Computed values

Compound, Symmetry, Case, Theory, Remark, Result
"CuGaSe2, doped with 10^15 cm⁻³ Be, grown at 350 °C with anion share 1 and copper share 0.5", -, -, HSE (33% exact exchange) defect energies with mass action, -, common logarithm of the number of holes per cubic centimeter 18.11; compensating charge density (log10 of the value in cm⁻³) 15.35; supersaturation Δμ -0.450 eV
hexagonal Ba₂Ge₃Pt, P6/mmm, -, r²SCAN, -, volume per atom 27.2 A^3/atom
tetragonal O₅SbTh₃, P4/nmm, (001) surface plane, r2SCAN+rVV10, -, surface formation energy 0.72 J/m^2
4H polytype of SiC containing 10^20.1 Al atoms/cm³ and 10^19 N atoms/cm³ as dopants after growth at 1600 °C with anion share 0.7, -, -, VASP (PBEsol with hybrid band edges), -, common logarithm of the number of holes per cubic centimeter 16.85; compensating charge density (log10 of the value in cm⁻³) 18.74; supersaturation Δμ 0.400 eV
rhombohedral TbAl₂C₂H, R3̄m, -, r²SCAN, 4f moments left out, magnetization M 0.00 μB per atom
orthorhombic BiGaS₃, Ama2, -, optB86b-vdW, -, magnetization M 0.00 μB per atom
trigonal BHfHg₂, P3̄m1, (0001) surface plane, r²SCAN, -, work function 4.59 eV
monoclinic RhTe₄Zr, P2/m, -, r2SCAN+rVV10, -, formation energy from the elements -0.66 eV per atom
"lithium-doped ZnTe with a dopant concentration of 10^16 cm⁻³, annealed at 500 °C after growth at 500 °C, an anion share of 1 and a hydrogen partial pressure of 10^−1 bar", -, -, VASP (PBEsol with hybrid band edges), -, common logarithm of the number of holes per cubic centimeter 16.08; compensating charge density (log10 of the value in cm⁻³) 13.35; supersaturation Δμ -0.656 eV
wurtzite zinc monoselenide, -, -, r2SCAN+rVV10, -, magnetization M 0.00 μB per atom
triclinic ordered NbO₂Br₀.₅Cl₀.₅, P1̄, (001) surface plane, r2SCAN+rVV10, -, depth of the valence band maximum below the vacuum level in semilocal DFT 7.53 eV; E_vac − E_CBM (semilocal DFT) 5.60 eV
orthorhombic NiRh₂Sb₃Te₃, Pmn2₁, (110) surface plane, RPBE, -, DFT (RPBE) adsorption energy for C* 4.30 eV; ΔE_CH₃* (RPBE) 0.76 eV; relative adsorption energy Ead(C) − Ead(CH₃) at the RPBE level 3.54 eV